Computed values

Formula & Case & Functional & Remark & Result \\
\hline
AlP:Mg (F-43m, N_Mg = 3.8×10²⁰ cm⁻³, 1.56% of Al sites) & periodic charge-neutral doping, pristine r2SCAN lattice constants, SOC not included & DFT-r2SCAN & not checked against measurements & energy shift upon doping of the lowest component of the split valence band maximum -0.217 eV; spectral weight of the lowest VBM-derived level 15 %; energy shift upon doping of the second-lowest component of the split valence band maximum 0.067 eV; spectral weight carried by the second-lowest component of the split valence band maximum 84 % \\
3C-SiC (F-43m) with Cd on 6.25% of the Si sites (3.0×10²¹ cm⁻³) & periodic array of neutral dopants, at the undoped r2SCAN lattice, no spin-orbit coupling & DFT-r2SCAN & not checked against measurements; its carriers are neither clearly free nor bound; the valence band edge is ill-defined & shift due to doping of the lowest-energy majority-spin level arising from the splitting of the valence band maximum (VBM) -0.605 eV; share of the majority-spin VBM spectral weight carried by the lowest split level 36 %; energy of the second-lowest majority-spin VBM-derived level relative to the undoped VBM 0.276 eV; spectral weight of the 2nd-lowest sublevel of the split VB edge for majority spin 53 % \\
MgZnO$_{2}$ (Pmc21) with Sn replacing 6.25% of the Mg atoms, i.e. 1.3×10²¹ Sn atoms per cm³ & ordered alloy supercell, periodic charge-neutral doping, pristine r2SCAN lattice constants, SOC not included & DFT-r2SCAN & not checked against measurements & energy shift upon doping of the lowest component of the split valence band maximum -0.112 eV; spectral weight of the lowest VBM-derived level 43 %; energy shift upon doping of the second-lowest component of the split valence band maximum 0.088 eV; spectral weight carried by the second-lowest component of the split valence band maximum 45 % \\
InAlP$_{2}$ (space group P-4m2) in which C replaces 6.25% of the Al atoms (6.8×10²⁰ cm⁻³) & ordered alloy, neutral dopants (periodic supercell), pristine r2SCAN lattice, site symmetry C$_{s}$, spin-orbit coupling excluded & LAK on r²SCAN geometries & not checked against measurements; another form is close in energy, and other methods may prefer it & shift due to doping of the lowest-energy majority-spin level arising from the splitting of the valence band maximum (VBM) 0.015 eV; share of the majority-spin VBM spectral weight carried by the lowest split level 47 %; energy of the second-lowest majority-spin VBM-derived level relative to the undoped VBM 0.129 eV; spectral weight of the 2nd-lowest sublevel of the split VB edge for majority spin 30 %; ΔE of the third-lowest VBM-derived level on doping, majority spin 0.559 eV; percentage spectral weight of the third-lowest split VBM level, majority-spin channel 8 % \\
hexagonal SiC (4H, P6₃mc) with 1.3×10²¹ Tl atoms/cm³ occupying 2.78% of the Si positions & dopants: neutral and periodic, site: hexagonal, neighbors: 4 C, lattice: undoped r2SCAN, site symmetry: 3m, SOC: off & HSE06 on r²SCAN geometries & not checked against measurements; another form is close in energy, and other methods may prefer it; the valence band edge is ill-defined & shift due to doping of the lowest-energy majority-spin level arising from the splitting of the valence band maximum (VBM) -0.284 eV; share of the majority-spin VBM spectral weight carried by the lowest split level 39 %; energy of the second-lowest majority-spin VBM-derived level relative to the undoped VBM 0.186 eV; spectral weight of the 2nd-lowest sublevel of the split VB edge for majority spin 56 % \\
GaP:Cd (F-43m, N_Cd = 7.7×10²⁰ cm⁻³, 3.12% of Ga sites) & periodic charge-neutral doping, pristine r2SCAN lattice constants, SOC not included & DFT-r2SCAN & not checked against measurements & energy shift upon doping of the lowest component of the split valence band maximum -0.666 eV; spectral weight of the lowest VBM-derived level 7 %; energy shift upon doping of the second-lowest component of the split valence band maximum 0.126 eV; spectral weight carried by the second-lowest component of the split valence band maximum 91 % \\
4H-SiC (P63mc) with Se on 6.25% of the C sites (3.0×10²¹ cm⁻³) & periodic array of neutral dopants, site beside 4 Si (hexagonal), at the undoped r2SCAN lattice, site symmetry 3m, no spin-orbit coupling & DFT-r2SCAN & not checked against measurements; the structure may be peculiar to so small a cell; another form is close in energy, and other methods may prefer it & energy shift upon doping of the lowest component of the split valence band maximum -0.471 eV; spectral weight of the lowest VBM-derived level 28 %; energy shift upon doping of the second-lowest component of the split valence band maximum 0.200 eV; spectral weight carried by the second-lowest component of the split valence band maximum 67 % \\
GaN (hexagonal, P63mc) with 6.25% Pb occupancy on the Ga site (2.7×10²¹ cm⁻³) & periodic charge-neutral doping, pristine r2SCAN lattice constants, SOC not included & TASK on r²SCAN geometries & not checked against measurements; its carriers are neither clearly free nor bound & doping-induced shift of the lowest level of the split valence band edge (minority spin) -0.413 eV; spectral weight of the lowest VBM-derived level (minority spin) 7 %; change in energy with doping of the next-to-lowest level split from the top of the valence band, for minority spin 0.072 eV; minority-spin spectral weight of the second-lowest VBM sublevel 86 % \\
GaP (F-43m) with Si on 1.56% of the P sites (3.9×10²⁰ cm⁻³) & periodic array of neutral dopants, at the undoped r2SCAN lattice, no spin-orbit coupling & LAK on r²SCAN geometries & not checked against measurements & energy shift upon doping of the lowest component of the split valence band maximum -0.322 eV; spectral weight of the lowest VBM-derived level 17 %; energy shift upon doping of the second-lowest component of the split valence band maximum 0.127 eV; spectral weight carried by the second-lowest component of the split valence band maximum 82 % \\